First-principles data

Task: estimate the LDA result for Ruddlesden-Popper Ca3Zr2O7 ((001) film at 0% biaxial strain, space group Cmc21, the ideal Ruddlesden-Popper cell's axes a ≤ b, single domain at 0 K and fixed strain) (remark: not checked against measurements).
Answer: lowest principal static permittivity 23.5, middle principal static permittivity 25.7 and highest principal static permittivity 26.7

Q: What does r²SCAN + Boltzmann transport with a constant relaxation time give for YNi₄P₂ [P4₂/mnm] (r2SCAN structure) (remark: this method missed its lab check on Hall coefficients for a constant mean free path)?
A: The ordinary weak-field Hall coefficient at 295 K (negative if electron-like) (field along a) is 3.35 ×10⁻¹⁰ m³/C, the ordinary weak-field Hall coefficient at 295 K (negative if electron-like) (field along c) is 8.83 ×10⁻¹⁰ m³/C and the ordinary weak-field Hall coefficient at 295 K (negative if electron-like) (averaged over directions) is 5.17 ×10⁻¹⁰ m³/C.

Q: What does r²SCAN on r²SCAN+rVV10 geometries give for one CH4 molecule in hydrogenated amorphous silicon carbide (SiC:H) with 42% H (modelled as Si40C44H60) (at one cell's bottleneck, centred 1.52 Å from the nearest atom of the undisturbed glass, closest contact H to H 1.77 Å) (remark: not checked against measurements; the glass is a bond-switching model; a lower path may be missing)?
A: The barrier to permeation (highest point of the easiest path through the glass, relative to the free gas) is 1.71 eV and the barrier to diffusion (highest point of the easiest path through the glass, relative to the lowest site) is 1.56 eV.

Q: What does r2SCAN give for an O atom (bonded to 3 In and 1 Ga; 2.87 Å from the defect) at interstitial H (charge -1; as a hydroxyl; nearest metals Ga at 2.4 Å, Ga at 2.5 Å, Ga at 2.5 Å, Ga at 2.8 Å and In at 2.9 Å) in amorphous indium-gallium oxide (1:1 In:Ga) (remark: such values missed their lab check; a learned potential made the glass; it may ionize in a larger cell; metals trap two of the electrons, and in HSE06 such forms are almost never as stable as charge +1; includes a lasting rearrangement of the glass)?
A: The quadrupole coupling C_Q of ¹⁷O is -2.80 MHz and the field-gradient asymmetry η is 0.39.

Q: What does LAK on r²SCAN geometries give for a Zn atom (bonded to 4 O; 3.46 Å from the defect) at an O vacancy (charge +2; the missing O was bonded to 2 Ga and 1 Zn; nearest metals Ga at 2.1 Å, Zn at 2.4 Å, Zn at 3.1 Å, Ga at 3.2 Å and Zn at 3.5 Å) in a-InGaZnO (In:Ga:Zn = 1:1:2) (remark: such values missed their lab check; a learned potential made the glass)?
A: The quadrupole coupling C_Q of ⁶⁷Zn is 21.3 MHz.

Task: estimate the HSE06 on r²SCAN geometries result for an In atom (neighbours O at 2.11, 2.12, 2.12, 2.14 and 2.33 Å; nearest metal In at 3.19 Å; 3.94 Å from the defect) at an O vacancy holding one H (charge 0; as H on metal; the missing O was bonded to 3 In; nearest metals In at 2.1 Å, In at 2.5 Å, In at 2.5 Å, In at 3.3 Å and In at 3.6 Å) in amorphous-phase In₂O₃ (remark: a learned potential made the glass; it may ionize in a larger cell; this form is never the stable one in HSE06).
Answer: net s spin on the atom (in its PAW sphere) 0.003 electrons, net p spin on the atom (in its PAW sphere) 0.003 electrons and net d spin on the atom (in its PAW sphere) 0.005 electrons

Task: estimate the transition-state theory on r²SCAN+rVV10 (no better than guessing on published processes) result for the initial uptake of SiCl4 with no inhibitor on hydrogen-terminated silicon (100) (2×1, one hydrogen per dimer atom) compared to amorphous SiO₂ with 4.1 OH groups per square nanometer (precursor at 10 Pa) (remark: this method missed its lab check on sticking probabilities; first steps on ideal surfaces, not a film's selectivity; one patch of a glass that a learned potential made; the limits are for a further step that takes 1 s or no time; the reference surface relaxed to a lower form; the slab has a lower form; this approach missed its lab check on selectivity; uptake on H-terminated Si may be too high).
Answer: lower limit of log10 of the uptake rate on H-terminated Si over that on SiO2 (400 °C) -8.1, lower limit of log10 of the uptake rate on H-terminated Si over that on SiO2 (500 °C) -6.9, lower limit of log10 of the uptake rate on H-terminated Si over that on SiO2 (600 °C) -6.0, upper limit of log10 of the uptake rate on H-terminated Si over that on SiO2 (400 °C) -5.7, upper limit of log10 of the uptake rate on H-terminated Si over that on SiO2 (500 °C) -4.9 and upper limit of log10 of the uptake rate on H-terminated Si over that on SiO2 (600 °C) -4.2

Q: What does r²SCAN+rVV10 give for a surface Si atom (bonded to H and 2 Si, and to Sn of the adsorbate; 1.5 Å below the adsorbate-free surface's top heavy atom) beside reacted Sn(NMe2)4 (split into C6H19N3Sn (with H from the slab, on Si) and C2H6N (on Si)) on Si(100)-2×1 surface saturated with H–Si–Si–OH dimers, all oriented the same way within a row (coverage 0.85 per nm²) (remark: other products may be lower)?
A: The bond length Si-H is 1.50 Å, the shortest bond length Si-Si is 2.36 Å, the longest bond length Si-Si is 2.37 Å and the bond length Si-Sn (to the adsorbate) is 2.63 Å.

Q: What does optB88-vdW//rev-vdW-DF2 give for hydrogen abstraction from H₂O₂* by hfac* yielding OOH* and Hhfac* on the (111) face of rhodium (Hhfac: hexafluoroacetylacetone (enol), hfac: hexafluoroacetylacetonate) (remark: the same calculation in rev-vdW-DF2 missed its lab check; a lower minimum lies just before the saddle)?
A: The activation barrier from the separately adsorbed reactants is 0.15 eV.

Q: What does LAK give for F at O's lattice site in an m-HfO₂(001) stack between TaC(001) electrodes (8.9 Å from the electrode's outer plane at interface 1, in the monoclinic HfO2, at a site bonded to 3 Hf, 7.5×10¹³ per cm²) (remark: one site in one model)?
A: The charge state at the electrode's Fermi level is 1 e, the number of Bader electrons that the electrode gains from the defect is 0.36 and the Bader charge of the F atom is -0.82 e.

Task: estimate the r2SCAN result for an ordered alloy with Ge substituting for 1 of 8 Ga atoms in GaAs [F-43m] (neutral Ga7GeAs8 cell of symmetry F-43m, in tension along [111], other stresses relaxed) (remark: on a k-mesh that may miss the band edges).
Answer: calculated band gap (from the highest filled to the lowest empty level, so zero if the guest adds carriers, at 12.5% tensile strain) 0.00 eV, calculated band gap (from the highest filled to the lowest empty level, so zero if the guest adds carriers, at 15% tensile strain) 0.00 eV, calculated band gap (from the highest filled to the lowest empty level, so zero if the guest adds carriers, at 16.7% tensile strain) 0.00 eV, calculated band gap (from the highest filled to the lowest empty level, so zero if the guest adds carriers, at 17.5% tensile strain) 0.00 eV, calculated band gap (from the highest filled to the lowest empty level, so zero if the guest adds carriers, at 18.8% tensile strain) 0.00 eV and calculated band gap (from the highest filled to the lowest empty level, so zero if the guest adds carriers, at 20% tensile strain) 0.00 eV

Q: What does r2SCAN give for an O atom (bonded to 2 Ga and 1 Zn; 3.59 Å from the defect) at an O vacancy (charge 0; the missing O was bonded to 1 In, 2 Ga and 1 Zn; nearest metals Zn at 1.7 Å, Ga at 1.8 Å, Ga at 1.9 Å, In at 2.5 Å and Zn at 3.7 Å) in a-InGaZnO₄ at a low density of 5.24 g/cm³ (remark: not checked against measurements; a learned potential made the glass; with the core hole its sign may differ)?
A: The initial-state O 1s binding-energy shift (relative to its element's mean in the defect-free film) is -0.38 eV and the initial-state O 1s binding-energy shift (relative to the same atom without the defect) is -0.29 eV.

Q: What does ωB97X-D3(BJ) give for gaseous Os(OH)3⁻ (singlet, anion of: trihydroxoosmium) (remark: a ground state's spin is unsure)?
A: The Hirshfeld charge on the Os atom is -0.14 e and the Hirshfeld charge on each hydroxo ligand is -0.29 e.

Task: estimate the PBEsol ΔSCF on r²SCAN+rVV10 geometries result for a surface Hf atom (bonded to 3 O and 5 F; 2.1 Å below the adsorbate-free surface's top heavy atom) beside intact adsorbed HfCl4 on fluorinated monoclinic HfO₂(-111) surface (18.3 F/nm²) (coverage 0.76 per nm²) (remark: its lab check passed, but had no case like this; the surface is metastable, as it has a lower form; partly dissociated, with a bond stretched by over 18%; a bond of the surface opens; less sure for a transition metal in a compound).
Answer: core-level Hf 4f7/2 binding-energy shift (relative to the substrate's own line) 1.05 eV

Q: What does RPBE//rev-vdW-DF2 give for the reaction SiIN(C(CH3)(NCH(CH3)2))(CH(CH3)2)* → iPr-amd* + SiI* on Co/Si-terminated CoSi(100) (iPr-amd: N,N'-diisopropylacetamidinate) (remark: no saddle, as the path falls straight to the products)?
A: The energy of the proposed path's top above the adsorbed reactant is 0.29 eV.

Task: estimate the ωB97X-D3(BJ) result for gaseous Ru(CO)3(tBu-dad)⁻ (doublet, anion of: tricarbonyl(1,4-di-tert-butyl-1,4-diazabutadiene)ruthenium).
Answer: zero-point energy 8.560 eV